Simulation summary

* 1T-PtSe2 in P-3m1, Pb substituting for Pt, 1 in 9: LDA DOS near EF (about ±0.4 eV) 0.209 states/eV per atom
* trigonal Ca2Au2PSb in P3m1: SOGGA11 (remark: doubtful) DOS near EF (about ±0.4 eV) 0.263 states/eV per atom